DFT results

- Fe2AlGe in Fm-3m: DFT-r2SCAN interband ε2 at 0.5 eV 34, interband ε2 at 0.75 eV 26, interband ε2 at 1 eV 8.5, interband ε2 at 1.25 eV 7.3, interband ε2 at 1.5 eV 8.9, interband ε2 at 2 eV 22
- Y6GeSi2S3 in C2/m: DFT-r2SCAN interband ε2 at 3 eV 7.8, interband ε2 at 5 eV 6.8
- LaMg2Au4In in R-3m: DFT-r2SCAN interband ε2 at 0.5 eV 89, interband ε2 at 0.75 eV 53, interband ε2 at 1 eV 43, interband ε2 at 1.25 eV 29, interband ε2 at 1.5 eV 20, interband ε2 at 2 eV 23
- SrCuGa3 in Cmcm: DFT-r2SCAN interband ε2 at 0.5 eV 56, interband ε2 at 0.75 eV 32, interband ε2 at 1 eV 29, interband ε2 at 1.25 eV 22, interband ε2 at 1.5 eV 22, interband ε2 at 2 eV 15
- SrPdGa2Ge in Cmcm: DFT-r2SCAN interband ε2 at 3 eV 12, interband ε2 at 5 eV 6.5
- MgNi4P3 in P4/mmm: DFT-r2SCAN interband ε2 at 3 eV 14, interband ε2 at 5 eV 8.1
- ScAg3 in Pmmn: DFT-r2SCAN interband ε2 at 3 eV 8.2, interband ε2 at 5 eV 5.4
- MgHf4Ru5 in P4/mmm: DFT-r2SCAN interband ε2 at 3 eV 18, interband ε2 at 5 eV 12